HSE06-D3//r²SCAN+rVV10 gives WCl6 on Si(111) terminated by one H atom per surface Si atom (coverage 0.87 per nm², intact) (remark: not checked against measurements; the program warned about an electronic state; the gap nearly closes, so it's sensitive to the cell and method) an E_ads (negative for stable adsorption) of -0.60 eV.

ωB97M-V//r²SCAN+rVV10 gives Ti(OiPr)4 adsorbed on hydroxylated bixbyite In2O3(111), with 3.4 bridging OH per nm² (coverage 0.56 per nm², intact) (remark: not checked against measurements) an E_ads (negative for stable adsorption) of -2.62 eV.

rev-vdW-DF2 gives RuCl4 adsorbed on Ru(0001) precovered with 13.8 Al per nm² (1.02 nm² cell) (remark: this method missed its lab check on clean surfaces) an adsorption energy (negative values indicate binding) of -5.84 eV.

r²SCAN+rVV10//rev-vdW-DF2 gives the TaBr5 adsorbate on the aluminum-terminated (110) face of Al3Ta already covered by 17.2 additional aluminum atoms per square nanometer (1.4 nm² cell) (remark: the same calculation in rev-vdW-DF2 missed its lab check on clean surfaces) an adsorption energy (negative values indicate binding) of -1.20 eV and an E_ads − E_ads(clean surface), positive if weaker of 1.44 eV.